Relaxed structures from a DFT study of Te on Sb's site at the Sb core of the 30° Shockley partial in GaSb (F-43m)

They can include metastable forms and reference structures, such as a clean host or a free molecule. Learned potentials proposed many of the starting structures, and made any amorphous part.

The defect in the dipole's cell (Ga288Sb287Te, charge -1), relaxed in r2SCAN:
576
Lattice="23.1983 -21.2788 1.0439 21.9976 21.2788 -0.9209 0 0 17.3492" pbc="T T T"
Sb 13.519 10.178 -0.386
Ga 31.081 11.092 -0.314
Sb 18.603 6.634 -0.197
Sb 26.133 6.63 -0.163
Ga 21.114 7.512 -0.161
Ga 28.628 7.517 -0.221
Sb 21.089 10.168 -0.174
Sb 28.599 10.171 -0.226
Ga 16.043 11.053 -0.247
Ga 23.597 11.052 -0.169
Sb 16.07 13.718 -0.216
Ga 26.106 14.599 -0.166
Sb 23.71 3.087 -0.078
Ga 18.663 3.978 -0.125
Ga 26.202 3.977 -0.105
Sb 23.603 13.709 -0.131
Ga 18.593 14.595 -0.141
Sb 18.657 17.253 -0.051
Sb 26.144 17.254 -0.084
Ga 16.355 0.439 0.048
Ga 21.18 18.151 -0.021
Sb 13.885 -0.473 0.124
Ga 23.83 0.434 0.054
Ga 14.015 -3.121 0.288
Ga 29.065 -3.096 0.265
Sb 31.693 -7.507 0.436
Sb 34.226 -3.879 0.435
Ga 11.577 -6.684 0.474
Ga 34.21 -6.566 0.537
Sb 11.552 -4.045 0.457
Sb 9.08 -7.552 0.638
Ga 6.644 -3.127 0.762
Ga 36.772 -3.037 0.932
Sb 6.784 -0.457 0.934
Ga 4.318 0.46 1.022
Sb 44.577 -0.461 1.199
Ga 42.107 0.447 1.258
Sb 4.585 3.112 1.308
Sb 36.931 -0.391 1.41
Ga 7.143 3.968 1.38
Sb 7.19 6.635 1.488
Ga 37.317 4.057 1.625
Sb 37.356 6.695 1.66
Ga 9.725 7.491 1.69
Sb 12.334 3.027 1.84
Sb 34.831 3.223 1.826
Ga 32.362 7.576 1.798
Sb 32.342 10.216 1.824
Ga 12.257 11.094 1.755
Sb 14.803 6.621 1.865
Sb 29.889 6.642 1.937
Sb 17.309 10.17 1.936
Ga 14.848 3.955 1.951
Ga 29.948 3.986 2.005
Sb 22.375 6.626 2.016
Ga 17.322 7.508 1.957
Ga 24.877 7.509 2.007
Sb 24.847 10.163 1.996
Ga 27.346 11.049 1.953
Ga 19.826 11.051 1.991
Sb 19.844 13.711 2.03
Sb 27.339 13.701 1.989
Ga 22.356 14.598 2.048
Te 10.253 -0.635 2.131
Sb 32.518 -0.436 2.131
Sb 19.939 3.091 2.065
Sb 27.464 3.091 2.066
Ga 22.441 3.971 2.077
Sb 22.411 17.256 2.138
Ga 24.923 18.157 2.111
Sb 25.132 -0.454 2.211
Ga 20.07 0.44 2.229
Ga 27.623 0.437 2.168
Sb 17.576 -0.447 2.26
Ga 12.673 0.416 2.307
Sb 20.262 -18.167 2.386
Ga 22.768 -17.268 2.354
Sb 22.836 -14.612 2.434
Ga 25.347 -13.727 2.448
Ga 22.832 -6.641 2.44
Sb 22.771 -3.987 2.369
Ga 17.74 -3.098 2.386
Ga 25.273 -3.107 2.375
Ga 17.85 -13.706 2.495
Sb 17.855 -11.056 2.519
Sb 25.371 -11.069 2.476
Ga 20.354 -10.176 2.474
Ga 27.888 -10.193 2.524
Sb 20.331 -7.523 2.454
Sb 27.88 -7.532 2.495
Ga 15.307 -6.648 2.526
Sb 15.257 -3.996 2.465
Sb 30.353 -3.981 2.478
Ga 32.861 -3.054 2.53
Ga 12.839 -10.176 2.642
Ga 30.394 -6.642 2.577
Sb 32.945 -11.105 2.688
Sb 12.811 -7.525 2.652
Sb 35.477 -7.503 2.742
Ga 10.331 -3.23 2.679
Ga 34.806 0.709 2.66
Ga 7.836 -6.697 2.835
Sb 7.836 -4.053 2.906
Ga 38.009 -6.654 2.985
Sb 38.063 -3.993 3.074
Ga 40.613 -3.129 3.171
Sb 3.092 -0.453 3.197
Ga 8.031 0.452 3.153
Ga 0.607 0.45 3.276
Sb 40.879 -0.474 3.408
Ga 38.415 0.392 3.51
Sb 8.427 3.072 3.566
Sb 38.539 3.083 3.734
Ga 36.108 7.578 3.838
Ga 10.999 3.879 3.943
Sb 10.992 6.571 3.901
Ga 33.626 4.178 3.985
Sb 33.59 6.786 3.979
Ga 13.513 7.495 4.008
Sb 13.517 10.176 3.953
Ga 31.096 11.062 4.023
Sb 18.597 6.627 4.142
Ga 28.636 7.522 4.113
Sb 28.6 10.173 4.111
Ga 16.039 11.059 4.092
Sb 16.061 13.726 4.125
Sb 16.147 3.083 4.162
Sb 31.21 3.095 4.157
Ga 18.661 3.971 4.215
Ga 26.204 3.971 4.229
Sb 26.142 6.627 4.171
Ga 21.109 7.507 4.177
Sb 21.087 10.164 4.162
Ga 23.594 11.05 4.169
Sb 23.604 13.707 4.206
Ga 18.586 14.597 4.203
Ga 26.108 14.595 4.177
Ga 31.277 0.412 4.309
Sb 23.713 3.087 4.255
Sb 18.642 17.255 4.299
Sb 26.147 17.253 4.26
Ga 21.165 18.153 4.321
Sb 28.809 -0.455 4.389
Sb 21.38 -0.45 4.384
Ga 16.292 0.436 4.422
Ga 23.869 0.435 4.367
Sb 24.006 -18.163 4.514
Ga 26.532 -17.27 4.528
Ga 21.505 -3.102 4.524
Ga 19.022 -17.273 4.573
Sb 19.086 -14.615 4.644
Sb 26.601 -14.611 4.618
Ga 21.587 -13.726 4.61
Sb 21.603 -11.069 4.638
Ga 24.109 -10.186 4.64
Sb 24.093 -7.53 4.618
Ga 26.603 -6.654 4.648
Ga 19.073 -6.641 4.62
Sb 19.013 -3.989 4.551
Sb 26.546 -3.998 4.566
Ga 14.013 -3.128 4.646
Ga 29.051 -3.101 4.608
Sb 13.795 -0.481 4.559
Ga 29.128 -13.735 4.687
Sb 29.16 -11.069 4.708
Ga 16.604 -10.175 4.695
Sb 16.579 -7.527 4.679
Sb 14.111 -11.063 4.777
Ga 31.685 -10.185 4.829
Sb 31.698 -7.506 4.772
Ga 11.555 -6.652 4.846
Sb 34.244 -3.881 4.769
Ga 34.218 -6.568 4.871
Sb 11.53 -3.988 4.893
Sb 9.077 -7.571 4.984
Ga 6.656 -3.148 5.13
Ga 36.812 -3.081 5.247
Ga 34.891 0.704 5.173
Sb 6.85 -0.486 5.325
Ga 4.372 0.453 5.371
Sb 44.525 -0.457 5.548
Ga 42.042 0.447 5.631
Sb 4.589 3.11 5.647
Sb 37.17 -0.462 5.692
Ga 7.135 3.978 5.726
Sb 7.189 6.642 5.822
Ga 37.343 4.063 5.913
Sb 37.364 6.7 5.979
Ga 9.723 7.494 6.032
Sb 34.872 3.202 6.074
Ga 12.255 11.096 6.093
Sb 12.318 3.016 6.201
Sb 14.797 6.613 6.208
Ga 32.355 7.58 6.184
Sb 32.341 10.215 6.188
Ga 14.844 3.944 6.297
Ga 29.939 3.987 6.304
Sb 29.882 6.642 6.277
Ga 17.318 7.503 6.295
Ga 24.879 7.505 6.339
Sb 17.307 10.165 6.27
Sb 24.843 10.158 6.333
Ga 19.825 11.045 6.328
Ga 27.342 11.037 6.294
Sb 27.329 13.686 6.335
Sb 32.743 -0.377 6.413
Sb 19.948 3.09 6.4
Sb 27.457 3.089 6.405
Ga 22.448 3.971 6.413
Sb 22.378 6.625 6.351
Sb 19.844 13.703 6.364
Ga 22.355 14.594 6.384
Ga 20.122 0.44 6.535
Ga 27.576 0.435 6.546
Sb 22.407 17.251 6.469
Ga 24.914 18.155 6.45
Sb 17.644 -0.457 6.554
Sb 25.1 -0.459 6.567
Sb 20.25 -18.166 6.728
Ga 22.761 -17.268 6.696
Sb 22.769 -3.99 6.706
Ga 17.76 -3.11 6.716
Ga 25.269 -3.11 6.712
Sb 22.831 -14.611 6.773
Ga 17.857 -13.704 6.824
Ga 25.344 -13.723 6.786
Sb 25.372 -11.064 6.813
Ga 20.355 -10.176 6.81
Sb 20.33 -7.524 6.79
Sb 27.889 -7.522 6.833
Ga 22.83 -6.644 6.778
Sb 15.282 -4.015 6.799
Sb 30.376 -3.959 6.809
Ga 12.546 0.404 6.769
Sb 17.857 -11.056 6.853
Ga 27.891 -10.185 6.866
Ga 15.325 -6.666 6.856
Ga 30.407 -6.625 6.911
Ga 32.889 -3.014 6.852
Sb 32.943 -11.103 7.027
Ga 12.853 -10.223 6.96
Sb 12.844 -7.587 6.955
Sb 35.471 -7.502 7.083
Ga 7.825 -6.722 7.18
Ga 10.306 -3.243 7.158
Ga 38.001 -6.651 7.335
Sb 7.82 -4.085 7.279
Sb 38.042 -3.986 7.439
Ga 40.585 -3.114 7.519
Sb 3.077 -0.453 7.508
Ga 0.609 0.455 7.58
Ga 7.944 0.467 7.571
Sb 10.297 -0.67 7.827
Sb 40.759 -0.449 7.789
Ga 38.274 0.488 7.939
Sb 8.391 3.084 7.917
Sb 38.507 3.148 8.084
Sb 10.985 6.574 8.243
Ga 36.115 7.551 8.174
Ga 10.978 3.885 8.289
Ga 33.639 4.009 8.298
Sb 33.626 6.665 8.304
Ga 13.509 7.496 8.347
Sb 13.516 10.176 8.289
Ga 16.041 11.051 8.428
Ga 31.078 11.071 8.366
Sb 16.171 3.082 8.498
Sb 31.173 3.12 8.484
Ga 18.673 3.98 8.549
Sb 18.606 6.635 8.479
Sb 26.132 6.625 8.511
Ga 21.116 7.511 8.513
Ga 28.626 7.507 8.454
Sb 21.087 10.167 8.5
Sb 28.595 10.158 8.451
Ga 23.594 11.048 8.507
Sb 16.067 13.716 8.457
Sb 23.595 13.704 8.546
Ga 18.59 14.594 8.533
Ga 26.096 14.592 8.518
Ga 31.4 0.477 8.556
Sb 23.713 3.085 8.595
Ga 26.204 3.973 8.568
Sb 26.123 17.246 8.602
Sb 18.649 17.252 8.622
Sb 21.363 -0.453 8.731
Sb 28.908 -0.447 8.689
Ga 16.454 0.442 8.727
Ga 23.844 0.432 8.718
Ga 21.169 18.152 8.652
Sb 24.007 -18.162 8.849
Sb 14.009 -0.488 8.822
Ga 19.016 -17.266 8.917
Ga 26.531 -17.267 8.868
Ga 21.582 -13.723 8.949
Sb 19.016 -3.995 8.891
Sb 26.554 -3.988 8.902
Ga 21.505 -3.105 8.862
Ga 29.064 -3.097 8.939
Sb 19.078 -14.608 8.984
Sb 26.6 -14.609 8.952
Ga 29.129 -13.743 9.031
Sb 21.603 -11.065 8.976
Sb 29.159 -11.074 9.048
Ga 16.601 -10.191 9.033
Ga 24.11 -10.182 8.978
Sb 16.579 -7.541 9.02
Sb 24.096 -7.525 8.955
Ga 19.071 -6.648 8.959
Ga 26.608 -6.646 8.984
Ga 14.037 -3.151 8.976
Sb 14.108 -11.086 9.117
Sb 31.692 -7.505 9.111
Sb 34.226 -3.877 9.109
Ga 31.682 -10.184 9.168
Ga 11.614 -6.823 9.169
Ga 34.21 -6.564 9.211
Sb 11.626 -4.213 9.191
Sb 9.082 -7.577 9.325
Ga 6.615 -3.125 9.469
Ga 36.773 -3.035 9.605
Sb 6.653 -0.454 9.67
Ga 4.215 0.473 9.738
Sb 44.557 -0.459 9.857
Ga 42.093 0.449 9.921
Sb 4.568 3.116 9.996
Sb 36.934 -0.388 10.083
Ga 7.133 3.968 10.092
Sb 7.183 6.635 10.173
Ga 37.316 4.059 10.3
Sb 37.354 6.697 10.337
Ga 9.719 7.493 10.376
Ga 12.255 11.095 10.43
Sb 12.363 3.032 10.517
Sb 34.83 3.223 10.502
Sb 14.812 6.629 10.54
Ga 32.361 7.565 10.473
Sb 32.346 10.201 10.501
Ga 14.868 3.967 10.628
Sb 29.887 6.635 10.613
Ga 17.329 7.515 10.632
Sb 17.311 10.174 10.61
Ga 27.344 11.043 10.628
Sb 19.95 3.092 10.739
Sb 27.462 3.088 10.741
Ga 29.946 3.98 10.681
Sb 22.379 6.627 10.69
Ga 24.879 7.508 10.681
Sb 24.846 10.161 10.671
Ga 19.826 11.052 10.666
Sb 19.838 13.71 10.705
Sb 27.338 13.692 10.665
Ga 22.348 14.596 10.725
Sb 10.362 -0.686 10.799
Sb 32.518 -0.435 10.807
Ga 27.62 0.434 10.844
Ga 22.448 3.974 10.751
Sb 22.392 17.252 10.812
Ga 24.896 18.153 10.793
Sb 17.664 -0.456 10.924
Sb 25.129 -0.455 10.888
Ga 20.133 0.443 10.896
Ga 22.761 -17.265 11.03
Sb 22.772 -3.987 11.045
Ga 25.273 -3.107 11.05
Ga 12.748 0.422 10.955
Sb 20.256 -18.165 11.06
Sb 22.831 -14.609 11.108
Ga 25.343 -13.724 11.123
Ga 20.353 -10.176 11.149
Sb 20.331 -7.524 11.131
Ga 22.831 -6.642 11.116
Sb 15.291 -4.017 11.141
Ga 17.767 -3.11 11.056
Ga 17.85 -13.707 11.171
Sb 17.854 -11.058 11.196
Sb 25.368 -11.066 11.151
Ga 27.886 -10.192 11.204
Sb 27.878 -7.531 11.172
Ga 15.329 -6.669 11.197
Sb 30.351 -3.98 11.153
Ga 32.861 -3.053 11.205
Ga 12.864 -10.252 11.316
Sb 12.863 -7.624 11.329
Ga 30.392 -6.641 11.253
Ga 10.362 -3.289 11.328
Ga 34.808 0.709 11.336
Sb 32.942 -11.103 11.365
Sb 35.476 -7.502 11.416
Ga 7.832 -6.698 11.514
Sb 7.846 -4.058 11.587
Ga 38.008 -6.654 11.659
Sb 38.062 -3.992 11.748
Ga 40.61 -3.127 11.846
Ga 8.076 0.403 11.793
Sb 2.997 -0.457 11.883
Ga 0.538 0.457 11.953
Sb 40.881 -0.472 12.083
Ga 38.417 0.394 12.185
Sb 8.445 3.036 12.243
Sb 38.536 3.086 12.412
Ga 36.112 7.569 12.527
Ga 11.012 3.87 12.62
Sb 10.998 6.564 12.572
Sb 13.518 10.179 12.626
Ga 33.626 4.176 12.663
Sb 33.59 6.783 12.657
Ga 13.514 7.499 12.681
Ga 31.094 11.06 12.695
Sb 16.167 3.087 12.835
Sb 31.209 3.094 12.834
Sb 18.606 6.634 12.816
Sb 26.141 6.626 12.847
Ga 28.635 7.519 12.788
Sb 21.09 10.168 12.836
Sb 28.6 10.168 12.785
Ga 16.04 11.061 12.767
Ga 23.596 11.052 12.843
Sb 16.059 13.728 12.8
Ga 26.104 14.598 12.848
Sb 23.712 3.087 12.932
Ga 18.671 3.979 12.886
Ga 26.203 3.971 12.905
Ga 21.115 7.512 12.851
Sb 23.602 13.707 12.88
Ga 18.584 14.598 12.879
Sb 26.147 17.252 12.925
Ga 31.275 0.412 12.986
Sb 18.638 17.256 12.976
Ga 21.158 18.153 13
Sb 28.806 -0.455 13.067
Sb 21.386 -0.448 13.078
Ga 16.385 0.44 13.057
Ga 23.873 0.435 13.051
Sb 23.993 -18.161 13.191
Ga 26.52 -17.262 13.213
Sb 19.019 -3.989 13.235
Sb 26.544 -3.996 13.243
Ga 21.509 -3.101 13.203
Sb 13.926 -0.467 13.169
Ga 19.019 -17.271 13.25
Sb 19.083 -14.613 13.322
Sb 26.595 -14.606 13.294
Ga 21.584 -13.724 13.287
Sb 21.6 -11.067 13.316
Ga 24.107 -10.184 13.317
Sb 24.09 -7.528 13.295
Ga 26.6 -6.652 13.325
Ga 19.075 -6.641 13.3
Ga 14.018 -3.126 13.291
Ga 29.049 -3.1 13.285
Ga 29.126 -13.74 13.375
Sb 29.159 -11.072 13.387
Ga 16.605 -10.177 13.376
Sb 16.583 -7.529 13.364
Sb 31.697 -7.506 13.447
Sb 34.244 -3.881 13.444
Sb 14.117 -11.076 13.478
Ga 31.683 -10.184 13.506
Ga 11.595 -6.727 13.482
Ga 34.217 -6.568 13.546
Sb 11.576 -4.098 13.509
Sb 9.09 -7.576 13.651
Ga 6.643 -3.11 13.787
Ga 34.895 0.703 13.849
Ga 36.813 -3.081 13.923
Sb 6.768 -0.449 13.964
Ga 4.308 0.456 14.018
Sb 44.507 -0.457 14.241
Ga 42.03 0.446 14.317
Sb 4.584 3.106 14.319
Sb 37.175 -0.462 14.369
Ga 7.152 3.938 14.406
Sb 7.195 6.615 14.497
Ga 37.343 4.063 14.596
Sb 37.364 6.7 14.67
Ga 9.725 7.485 14.703
Sb 10.218 -0.627 14.835
Sb 34.873 3.201 14.751
Ga 12.255 11.094 14.768
Sb 12.357 3.013 14.857
Sb 14.81 6.627 14.876
Ga 32.355 7.585 14.86
Sb 17.313 10.173 14.944
Sb 32.341 10.22 14.863
Ga 14.853 3.963 14.963
Ga 29.938 3.989 14.98
Sb 22.379 6.628 15.026
Sb 29.882 6.645 14.952
Ga 17.326 7.514 14.967
Ga 24.88 7.509 15.014
Sb 24.847 10.162 15.006
Ga 27.346 11.047 14.964
Ga 19.829 11.05 15.002
Sb 19.847 13.707 15.039
Sb 27.34 13.697 14.999
Sb 32.744 -0.378 15.088
Sb 19.946 3.093 15.078
Sb 27.457 3.091 15.082
Ga 22.446 3.973 15.09
Ga 22.357 14.597 15.058
Sb 22.412 17.253 15.143
Ga 24.92 18.156 15.116
Sb 17.631 -0.449 15.25
Ga 20.112 0.442 15.227
Ga 27.573 0.436 15.226
Sb 25.096 -0.457 15.253
Ga 12.569 0.374 15.297
Sb 20.245 -18.166 15.405
Ga 22.755 -17.267 15.374
Sb 22.829 -14.61 15.449
Sb 22.766 -3.988 15.388
Ga 17.751 -3.102 15.392
Ga 25.267 -3.109 15.391
Ga 17.856 -13.702 15.504
Ga 25.341 -13.721 15.464
Sb 17.855 -11.053 15.536
Sb 25.371 -11.062 15.489
Ga 20.353 -10.174 15.49
Ga 27.89 -10.184 15.541
Sb 20.327 -7.521 15.474
Sb 27.888 -7.521 15.508
Ga 15.318 -6.65 15.533
Ga 22.828 -6.642 15.458
Sb 15.27 -3.999 15.467
Sb 30.376 -3.959 15.484
Ga 32.889 -3.014 15.528
Ga 30.407 -6.625 15.586
Sb 32.944 -11.109 15.7
Ga 12.851 -10.206 15.655
Sb 12.836 -7.567 15.652
Ga 10.317 -3.106 15.66
Sb 35.471 -7.504 15.758
Ga 7.833 -6.689 15.837
Sb 7.856 -4.052 15.911
Ga 38.001 -6.651 16.011
Sb 38.043 -3.987 16.116
Ga 40.586 -3.116 16.198
Sb 3.08 -0.454 16.186
Ga 8.191 0.384 16.166
Ga 0.614 0.454 16.268
Sb 40.76 -0.452 16.478
Ga 38.276 0.484 16.621
Sb 8.429 3.038 16.588
Sb 38.509 3.143 16.762
Ga 10.986 3.878 16.931
Sb 10.997 6.569 16.91
Ga 36.111 7.567 16.86
Ga 33.64 4.013 16.973
Sb 33.626 6.67 16.98
Ga 13.514 7.499 17.016
Ga 31.402 0.479 17.23
Sb 16.158 3.086 17.168
Sb 31.175 3.123 17.159
Sb 21.343 -0.449 17.424
Sb 28.911 -0.446 17.364
Sb 24.011 -18.162 17.522
Ga 26.535 -17.266 17.535
Ga 21.494 -3.102 17.542
Ga 19.017 -17.267 17.594
Sb 26.603 -14.609 17.626
Ga 21.583 -13.723 17.626
Sb 24.098 -7.525 17.631
Ga 19.062 -6.64 17.64
Sb 19.001 -3.986 17.573
Sb 26.555 -3.988 17.577
Sb 19.08 -14.61 17.661
Ga 29.134 -13.747 17.696
Sb 21.604 -11.066 17.653
Sb 29.161 -11.077 17.719
Ga 16.594 -10.178 17.713
Ga 24.111 -10.182 17.654
Sb 16.566 -7.526 17.701
Ga 26.609 -6.645 17.659
Sb 14.099 -11.063 17.812
Ga 31.684 -10.187 17.839
